First-principles data

- a Si dangling bond (backed by two C and one N) near the interface of nitrided SiO2 on 4H-SiC(11-20), 0.6 Å into the 4H-SiC from interface 2, total charge 0, reaction: Si-H + H′2 → Si-H′ + HH′: RPBE (remark: one path at one site in one model; the same calculation in HSE06 missed its lab check) E$_{IS}$ − [E(neutral passivated site) + E(H$_2$, gas)] 1.09 eV, saddle-point energy measured from the neutral passivated site and a gas-phase H$_2$ molecule at infinite separation 3.03 eV, energy of the reaction end point, taking the isolated charge-neutral passivated site plus H$_2$(g) as zero 0.43 eV
- •N=Si2 center near the Si$_3$N$_4$ interface with polar GaN surfaces, 2.4 Å into the amorphous Si3N4 from interface 2, the N face, (000-1), of GaN against Si3N4, total charge 0, reaction: N-H + H′2 → N-H′ + HH′: RPBE (remark: one path at one site in one model; an end point may not be fully relaxed; the path dips below its start; not checked against measurements) E$_{IS}$ − [E(neutral passivated site) + E(H$_2$, gas)] 0.83 eV
- near-interface Al dangling bond with three N back bonds for Si$_3$N$_4$ on polar-oriented Al$_{0.25}$Ga$_{0.75}$N, 0.7 Å into the Al0.25Ga0.75N from interface 1, the metal face, (0001), of Al0.25Ga0.75N against Si3N4, total charge 0, reaction: Al-H + H′2 → Al-H′ + HH′: HISS (remark: one path at one site in one model; not checked against measurements) E$_{IS}$ − [E(neutral passivated site) + E(H$_2$, gas)] 0.81 eV, energy of the reaction end point, taking the isolated charge-neutral passivated site plus H$_2$(g) as zero 0.81 eV